With ωB97X-D3(BJ), we obtain for gaseous Ni(CO)3(PMe3) (name: tricarbonyl(trimethylphosphine)nickel) a ZPE of 3.794 eV.
Calculations on gaseous SiI (name: iodosilylidyne radical) with ωB97X-D3(BJ) yield a ZPE of 0.024 eV and a harmonic frequency of 385 cm^-1.
With ωB97X-D3(BJ), we obtain for gaseous Sn(SiH3)⁺ (singlet, cation of: (silyl)tin) a ZPE of 0.647 eV, an ω_min (harmonic) of 297 cm^-1 and a highest vibrational frequency in the harmonic approximation of 2280 cm^-1.
With ωB97X-D3(BJ), we obtain for gaseous SiH3(OPh)⁻ (doublet, anion of: (phenoxy)silane) (remark: the ion is at best metastable) a ZPE of 3.181 eV.
Calculations on gaseous LuF2⁺ (singlet, cation of: lutetium difluoride) with ωB97X-D3(BJ) yield a ZPE of 0.093 eV.
With ωB97X-D3(BJ), we obtain for gaseous Ga(O2CH)2 (name: bis(formato)gallium) a ZPE of 1.303 eV.
With ωB97X-D3(BJ), we obtain for gaseous WOF4(AsH3) (name: (arsine)tetrafluorooxotungsten) a ZPE of 1.026 eV.
Calculations on gaseous Hf(SiCl3)Cl3 (name: trichloro(trichlorosilyl)hafnium) with ωB97X-D3(BJ) yield a ZPE of 0.263 eV, an ω_min (harmonic) of 21 cm^-1 and a highest vibrational frequency in the harmonic approximation of 584 cm^-1.
Calculations on gaseous ReS3⁺ (singlet, cation of: rhenium trisulfide) with ωB97X-D3(BJ) yield a ZPE of 0.149 eV.
With ωB97X-D3(BJ), we obtain for gaseous Co(OAc)⁺ (quartet, cation of: (acetato)cobalt) a ZPE of 1.402 eV, an ω_min (harmonic) of 58 cm^-1 and a highest vibrational frequency in the harmonic approximation of 3206 cm^-1.
With ωB97X-D3(BJ), we obtain for gaseous [(InH3)2]⁻ (doublet, rearranged, anion of: indium trihydride dimer) a ZPE of 0.930 eV, an ω_min (harmonic) of 95 cm^-1 and a highest vibrational frequency in the harmonic approximation of 1729 cm^-1.
With ωB97X-D3(BJ), we obtain for gaseous RuF2(CO)2 (name: dicarbonyldifluororuthenium) (remark: a ground state's spin is unsure) a ZPE of 0.575 eV, an ω_min (harmonic) of 70 cm^-1 and a highest vibrational frequency in the harmonic approximation of 2200 cm^-1.
With ωB97X-D3(BJ), we obtain for gaseous BMe2Et⁺ (doublet, cation of: ethyldimethylborane) a ZPE of 3.786 eV.
With ωB97X-D3(BJ), we obtain for gaseous ZnEt(OiPr)⁺ (doublet, cation of: ethyl(isopropoxo)zinc) a ZPE of 4.391 eV.
With ωB97X-D3(BJ), we obtain for gaseous CuMe (name: methylcopper) a ZPE of 0.948 eV, an ω_min (harmonic) of 544 cm^-1 and a highest vibrational frequency in the harmonic approximation of 3147 cm^-1.
With ωB97X-D3(BJ), we obtain for gaseous RuO2Cl2⁺ (doublet, cation of: dichlorodioxoruthenium) a ZPE of 0.266 eV, an ω_min (harmonic) of 148 cm^-1 and a highest vibrational frequency in the harmonic approximation of 1104 cm^-1.
With ωB97X-D3(BJ), we obtain for gaseous SiMe3(acac) (name: (acetylacetonato)trimethylsilane) a ZPE of 6.128 eV.
Calculations on gaseous Si(SiCl3) (name: (trichlorosilyl)silicon) with ωB97X-D3(BJ) yield a ZPE of 0.174 eV, an ω_min (harmonic) of 105 cm^-1 and a highest vibrational frequency in the harmonic approximation of 635 cm^-1.
With ωB97X-D3(BJ), we obtain for gaseous C6H5Br⁻ (doublet, anion of: bromobenzene) a ZPE of 2.379 eV.
Calculations on gaseous Co(acac)2⁺ (quintet, cation of: bis(acetylacetonato)cobalt) with ωB97X-D3(BJ) yield a ZPE of 6.187 eV.
With ωB97X-D3(BJ), we obtain for gaseous SiH3(NEtMe)⁺ (doublet, cation of: (ethylmethylamino)silane) a ZPE of 3.696 eV.
With ωB97X-D3(BJ), we obtain for gaseous HfEt(NMe2)⁺ (doublet, rearranged, cation of: (dimethylamido)(ethyl)hafnium) a ZPE of 3.950 eV.
Calculations on gaseous CoCl2(NHMe2) (name: dichloro(dimethylamine)cobalt) with ωB97X-D3(BJ) yield a ZPE of 2.677 eV.
Calculations on gaseous In(O)H⁻ (doublet, anion of: hydridooxoindium) with ωB97X-D3(BJ) yield a ZPE of 0.149 eV.